Computed values

PBEsol at r2SCAN's lattice predicts that the B(Ga)-Te(As) complex in GaAs (charge +1, C3v symmetry, local vibrational mode: the 2nd highest of 2) has a harmonic vibrational frequency (64-site supercell, single k-point) of 431 cm^-1.
rev-vdW-DF2 predicts that the reaction Al(acac)(CH3)* → Al(CH3)* + acac* on Al/Cu-terminated η2-CuAl(001) (axes b < c < a) (acac: acetylacetonate) has an Al-O separation at the saddle point for the dissociating bond of 3.25 angstrom, an abs(ν_imag) at the TS, rigid slab of 43 cm^-1 and a zero-point energy contribution to the forward activation barrier of -0.03 eV.
r2SCAN+rVV10 predicts that the band of the Si-O stretch of OH bonded to Ru and Si (one mode per cell) at the reacting site before the step O-Ru(EtCp)* + N2H4 → O-Ru(NHNH2)* + EtCpH (earlier: Ru(EtCp)(dmpd) binds at O-H and loses dmpd as Hdmpd; dmpd = 2,4-dimethylpentadienyl) on α-cristobalite SiO₂(101) slab bearing 4.9 single silanols (≡Si-OH) per square nanometer of surface (cell area 1.6 nm²) (remark: such values missed their lab check in r2SCAN+rVV10) has a harmonic vibrational frequency of 861 cm^-1 and a harmonic frequency with H replaced by D of 857 cm^-1.
HISS predicts that a near-interface hydrogen interstitial in a-SiO₂/ML-MoS₂ (0.4 Å from interface 2 on the monolayer MoS₂ side, q = +1: bonded to 1 O, q = -1: bonded to 1 S) (remark: one site in one model; the same calculation in HSE06 missed its lab check) has a disproportionation energy U_eff for 2 D^q → D^(q+1) + D^(q−1), q = 0 of -0.06 eV.
DFT-PBEsol predicts that Auᵢ diffusion in MgO (path: the lowest for long-range travel, charge +1) (remark: not checked against measurements) has a lowest principal value of the migration dipole tensor, P_saddle − ⟨P_ground⟩ with the ground state averaged over its orientations (positive when it dilates the lattice) of -2.8 eV, a ΔP_2 (ΔP_1 ≤ ΔP_2 ≤ ΔP_3), principal values of the saddle-point elastic dipole minus the orientation-averaged ground-state dipole, positive = expansive of 0.8 eV and a maximum eigenvalue of the elastic dipole difference P_saddle − ⟨P_gs⟩, with ⟨ ⟩ the average over orientations (positive = expansive) of 3.4 eV.
HSE06 on r2SCAN+rVV10 geometries predicts that polar orthorhombic (Pca21) HfO2 with Ce on 12.5% of the cation sites ((001) film at -2% biaxial strain, one quasi-random Hf28Ce4O64 cell, uniform polarization reversal with oxygen crossing the cation planes, through Pbcm) has a calculated band gap (at the transition state) of 3.88 eV.
r2SCAN on HSE06 geometries gives the Li(Ga)-S(N) complex in GaN (charge 0, spin 1/2, about Cs symmetry, nucleus: Ga with 4 N at 1.93 to 1.94 Å, 1.94 Å from the atom with the most spin, mean of 2 alike) a nuclear quadrupole coupling constant (NQCC) of gallium-69 of 10.3 MHz and a Voronoi spin population of the atom of -0.007 electrons.
DFT-HSE06 gives Al on Y's site in cubic Y2O3 [Ia-3] (charge +1, spin 1/2, on the Y site with 6 O at a mean 2.28 Å, about C1 symmetry, nucleus: O with 1 Al at 1.88 Å and 3 Y at 2.40 to 2.54 Å, 2.96 Å from the atom with the most spin) a ¹⁷O HFC principal value A_ii (lowest in magnitude) of 2.78 MHz, an intermediate-magnitude principal value of the ¹⁷O hyperfine tensor of 2.96 MHz, a largest-magnitude principal value of the ¹⁷O hyperfine tensor of -14.3 MHz and a core-polarization contribution to the ¹⁷O isotropic hyperfine coupling constant of 4.69 MHz.